Computed values

α-quartz SiO2 in P3221, Pb on Si's site, net spin 0 μB at charge 0 and 1 μB at charge -1
functional: DD-r2SCAN
remark: such values missed their lab check
lattice relaxation energy in charge state 0, starting from the relaxed structure of charge state -1: 1.82 eV
lattice relaxation energy in charge state -1, starting from the relaxed structure of charge state 0: 1.52 eV

InGaZnO4 in P2/m, defect pair of a Ga antisite on the Zn site and an O vacancy, ordered cation arrangement, O site bonded to 3 In and 1 Zn at 2.12 Å on average, net magnetization 0 μB (q = +3), 1 μB (q = +2)
functional: DD-r2SCAN
remark: one charge is never the lowest (negative U); the pair isn't bound at some charges; such values missed their lab check
lattice relaxation energy in charge state +3, starting from the relaxed structure of charge state +2: 1.04 eV
Huang–Rhys factor in charge state +3, starting from the geometry of charge state +2: 39
effective phonon frequency ħΩ for charge state +3 in the +3/+2 configuration coordinate diagram: 22 meV
effective phonon frequency ħΩ for charge state +2 in the +3/+2 configuration coordinate diagram: 21 meV
FWHM at 0 K of the luminescence from hole capture by a centre of charge +2: 0.45 eV

monoclinic HfO2, Hf vacancy, net magnetization 1 μB (q = -3), 0 μB (q = -4)
functional: DFT-r2SCAN
remark: one charge is never the lowest (negative U); from an extrapolated curve; such values missed their lab check
lattice relaxation energy in charge state -3, starting from the relaxed structure of charge state -4: 0.85 eV
Huang–Rhys factor in charge state -3, starting from the geometry of charge state -4: 25

β-Si3N4 in P63/m, C on Si's site next to interstitial H, net spin 1 μB at charge -2 and 0 μB at charge -3, in a metastable form at charge -3
functional: DD-r2SCAN
remark: it has rearranged away from the named sites; one charge is never the lowest (negative U); such values missed their lab check
lattice relaxation energy in charge state -2, starting from the relaxed structure of charge state -3: 2.00 eV
Huang–Rhys factor in charge state -2, starting from the geometry of charge state -3: 36
effective phonon frequency ħΩ for charge state -2 in the -2/-3 configuration coordinate diagram: 52 meV
lattice relaxation energy in charge state -3, starting from the relaxed structure of charge state -2: 1.96 eV
Huang–Rhys factor in charge state -3, starting from the geometry of charge state -2: 24
effective phonon frequency ħΩ for charge state -3 in the -2/-3 configuration coordinate diagram: 78 meV

diamond cubic Si, Ge interstitial, net magnetization 0 μB (q = +2), 1 μB (q = +1)
functional: HISS
remark: one charge is never the lowest (negative U); from an extrapolated curve; such values missed their lab check
lattice relaxation energy in charge state +1, starting from the relaxed structure of charge state +2: 0.18 eV
Huang–Rhys factor in charge state +1, starting from the geometry of charge state +2: 15

4H-SiC in P6_3mc, Rh at the Si position, h configuration on the Si sublattice, M(q = -1) = 2 μ_B, M(q = -2) = 3 μ_B
functional: DFT-HSE06
remark: such values missed their lab check
lattice relaxation energy in charge state -1, starting from the relaxed structure of charge state -2: 0.30 eV
Huang–Rhys factor in charge state -1, starting from the geometry of charge state -2: 4.0
effective phonon frequency ħΩ for charge state -1 in the -1/-2 configuration coordinate diagram: 65 meV
lattice relaxation energy in charge state -2, starting from the relaxed structure of charge state -1: 0.31 eV
Huang–Rhys factor in charge state -2, starting from the geometry of charge state -1: 4.1
effective phonon frequency ħΩ for charge state -2 in the -1/-2 configuration coordinate diagram: 67 meV

wurtzite GaN, Zn at the Ga position, net magnetization 1 μB (q = 0), 0 μB (q = -1)
functional: DFT-r2SCAN
remark: depends on the cell's size; such values missed their lab check
lattice relaxation energy in charge state 0, starting from the relaxed structure of charge state -1: 0.17 eV
Huang–Rhys factor in charge state 0, starting from the geometry of charge state -1: 2.4
effective phonon frequency ħΩ for charge state 0 in the 0/-1 configuration coordinate diagram: 33 meV
lattice relaxation energy in charge state -1, starting from the relaxed structure of charge state 0: 0.18 eV
Huang–Rhys factor in charge state -1, starting from the geometry of charge state 0: 2.6
effective phonon frequency ħΩ for charge state -1 in the 0/-1 configuration coordinate diagram: 40 meV

β-Ga2O3, C at the O position, at the O site with 3 Ga neighbors (average distance 1.87 Å), spin moment 0 μB in the 0 charge state and 1 μB in the -1 charge state
functional: DFT-r2SCAN
remark: from an extrapolated curve; such values missed their lab check
lattice relaxation energy in charge state -1, starting from the relaxed structure of charge state 0: 2.31 eV